the gas-phase dissociative ionization e⁻ + GeMe2(OMe) → GeMe(OMe) + CH3⁺ + 2 e⁻ was studied in r²SCAN-D4//ωB97X-D3(BJ) (remark: not checked against measurements), where its Eth (thermochemical, 0 K) equals 11.66 eV.
Within CCSD(T)//ωB97X-D3(BJ), gaseous Al(CF3) (name: (trifluoromethyl)aluminium) is found to have a first vertical ionization energy of 9.15 eV and an AIE of 8.81 eV.
planar-constrained hexagonal h-AlN with 16.7% of the cations replaced by Zn and 16.7% by Hf (stress-free, Al32Zn8Hf8N48 SQS supercell, one configuration) was studied in HSE06 on r²SCAN+rVV10 geometries (remark: not checked against measurements), where its valence-band maximum relative to that of the wurtzite phase, aligned at the anions equals 0.80 eV and its conduction band minimum relative to that of the wurtzite phase, anion-aligned equals -0.44 eV.
the Fd-3m germanium host with antimony impurities at 3.12% occupancy of the Ge site (1.4×10²¹ cm⁻³) (neutral dopants in a periodic supercell, undoped r2SCAN lattice parameters, without SOC, CBM taken at L) was studied in LAK on r²SCAN geometries (remark: not checked against measurements; the sampled k-points may miss some valleys), where its height of the Fermi level above the conduction band bottom in the undoped crystal with the same free-electron density and a uniform neutralising background equals 0.483 eV.
perovskite SrTiO3:Sc,Nb (1 Sc_Ti + 1 Nb_Ti per 4 f.u.) (lowest-energy configuration found, zero stress, space group P1, pseudocubic axes with a ≤ b ≤ c) was studied in DFT (PBEsol) (remark: the same calculation in r2SCAN+rVV10 missed its lab check; functionals disagree on how polar it is; the cell is polar, so this may be a frozen ferroelectric's response; omits the quantum motion that keeps real SrTiO3 non-polar), where its soft-mode frequency (E ∥ a) equals 112 cm^-1, its frequency of the b-polarised soft phonon equals 31 cm^-1, its frequency of the c-polarised soft phonon equals 50 cm^-1, its soft-mode fraction of the ionic dielectric tensor component ε_ion,aa equals 0.10, its soft-mode dielectric strength normalised to the sum over all polar phonons (E ∥ b) equals 0.12 and its relative weight of the soft mode in the phonon part of the permittivity (E ∥ c) equals 0.16.
Li on Ge's site in zinc-blende GeSi in F-43m was studied in DD-RSH-CAM (remark: a charge may not be stable; a further charge may be stable), where its upper limit of the stable charge-state range equals 1 e and its lowest stable defect charge state equals -2 e.
Within r2SCAN meta-GGA, an interstitial H atom next to Ti replacing Hf (H_i–Ti_Hf) in monoclinic HfO2 in P21/c (charge-state-specific ground-state geometry) (remark: the supercell may bias an open shell's anisotropy; not checked against measurements) is found to have a lowest eigenvalue of the elastic dipole tensor in charge state 0 (positive for lattice expansion) of -5.0 eV, a P2 (q = 0), elastic dipole tensor eigenvalue with P1 ≤ P2 ≤ P3 (positive for expansion) of -4.1 eV and a largest principal value of the elastic dipole tensor in charge state 0 (positive for lattice expansion) of 0.6 eV.
Within HSE06 hybrid DFT, a missing N atom next to B replacing Si (v_N–B_Si) in sinoite (Si2N2O) (charge -1, spin 1/2, about C1 symmetry, nucleus: B with 1 O at 1.42 Å and 2 N at 1.50 to 1.54 Å, part of the defect and with the most spin) (remark: this charge is never the stable one; in a test radical the isotropic part was over 25% off the all-electron value) is found to have a boron-11 hyperfine tensor eigenvalue closest to zero of 59.4 MHz, a middle ¹¹B hyperfine tensor eigenvalue (ordered by magnitude) of 60.3 MHz, a ¹¹B principal hyperfine component Azz (largest in magnitude) of 107 MHz and a core contribution to A_iso(¹¹B) of -19.0 MHz.
Within optB88-vdW//rev-vdW-DF2, the reaction Ir(cyclo[CCH2CH2CHCHCH2CH2CH])(EtCp)* → Ir(EtCp)* + cyclo[CCH2CH2CHCHCH2CH2CH]* on Si-terminated IrSi(011) (axes b < a < c) (remark: the same calculation in rev-vdW-DF2 missed its lab check; the path may rise further; the barrier may be far too high, as the path may not begin at the reactant's lowest pose; only an estimate, as no saddle converged) is found to have a reaction barrier measured from the adsorbed reactant of 1.34 eV.
Within LAK on r²SCAN geometries, an O atom (bonded to 2 In, 1 Ga and 1 Zn; to 1 In, 1 Ga and 1 Zn without the defect; 3.93 Å from the defect) at an O vacancy holding one H (charge -1; as H on metal; the missing O was bonded to 2 In and 2 Ga; nearest metals In at 2.0 Å, In at 2.3 Å, Ga at 2.3 Å, Ga at 2.3 Å and In at 2.9 Å) in amorphous In-Ga-Zn-O (In:Ga:Zn = 3:2:1) (remark: such values missed their lab check; a learned potential made the glass; it may ionize in a larger cell; metals trap two of the electrons, and in HSE06 such forms are almost never as stable as charge +1; the sign means little, as η is near 1) is found to have a NQCC C_Q for ¹⁷O of -2.14 MHz.
C replacing N (C_N) in β-Si3N4 (charge 0, spin 1/2, on the N site with 3 Si at a mean 1.73 Å, about C3h symmetry, nucleus: Si with 4 N at 1.73 to 1.74 Å, 3.38 Å from the atom with the most spin, mean of 6 alike) was studied in HSE06 hybrid DFT, where its site spin magnetisation (Voronoi-cell integration) equals 0.000 electrons.
an isolated pair of neutral He and Se atoms (lowest electronic state found, relative to the separate atoms) was studied in scalar-relativistic r²SCAN (remark: not checked against measurements), where its interaction energy at a separation of 0.7 Å equals 55.97 eV, its interaction energy at a separation of 0.8 Å equals 32.91 eV, its interaction energy at a separation of 0.9 Å equals 19.60 eV, its interaction energy at a separation of 1 Å equals 11.92 eV, its interaction energy at a separation of 1.1 Å equals 7.492 eV and its interaction energy at a separation of 1.2 Å equals 4.939 eV.
Within rev-vdW-DF2, an ordered monolayer of the phosphonic acid C18H39O3P (R-PO(OH)2 → RPO3H* + H*, R = octadecyl, H* on a surface anion) on clean Cu2O(111) surface (4.84 molecules per square nanometre, with 3 in the computational cell) (remark: not checked against measurements; a non-stoichiometric surface may be more stable; not every molecule is bonded to the surface; protons moved, so the layer isn't quite the equation's product; includes a rearrangement of the surface) is found to have an energy of reaction per attached molecule starting from the unfunctionalised substrate and the gas (negative if downhill) of -3.38 eV and an energy change per unit area on reaction of the gas with the uncoated surface (negative if energy is released) of -16.3 eV/nm².
[La(H2O)9]³⁺(aq) + C4H4O6²⁻(aq) ⇌ [La(C4H4O6)(H2O)7]⁺(aq) + 2 H2O (ligand, in any protonation state: L-tartrate) was studied in r²SCAN-D4/SMD//B3LYP-D4 with 12 explicit outer waters (remark: the same calculation in ωB97M-V/SMD missed its lab check; the method's mean absolute error on like measurements is 1.9 log units), where its log10 of the stability constant at 25 °C equals 5.6.
Within PBE0-D3(BJ)//ωB97X-D3(BJ), the gas-phase dissociation SiF2Cl2 → SiFCl2 + F (remark: not checked against measurements) is found to have an energy required to break the bond at T = 0 K of 6.48 eV.
O interstitial in amorphous In-Ga-O (In:Ga = 1:5) (at a site where it rests at charge 0 as a peroxide ion, with O bonded to Ga at 1.88 Å, Ga at 1.96 Å, and O bonded to Ga at 1.87 Å) was studied in r2SCAN meta-GGA (remark: a learned potential made the glass; not checked against measurements, and a related check on crystals missed; a single hole may be bound too weakly; one site in one model), where its correlation energy U including structural relaxation equals -0.44 eV.